Calculated properties

According to r2SCAN, H_{i} in wurtzite BeO (space group P63mc, no. 186) (charge -1) (remark: such values missed their lab check, which had only other elements) has a ΔEB(Be 1s) relative to the perfect crystal (initial state, mean of 3 atoms 1.4 Å from the defect centre) of -0.55 eV, a ΔEB(Be 1s) relative to the perfect crystal (initial state, mean of 3 atoms 2.3 Å from the defect centre) of -0.50 eV and a ΔEB(Be 1s) relative to the perfect crystal (initial state, mean of 4 atoms 3.2 Å from the defect centre) of -0.73 eV.